DFT results

amorphous phase of Ga2O3, reaction Ga-O + HCl → Ga-Cl + H-O of one molecule with one Ga-O bond, in the pristine host without the molecule, for one 1.84 Å bond chosen as representative, with 4 O around the target Ga and 3 Ga around the leaving O, at 114° and 114° to the bond | r2SCAN+rVV10 (remark: a learned potential made the glass) | Bader charge on the attacked Ga atom: 1.93 e | Bader charge on the leaving O atom: -1.30 e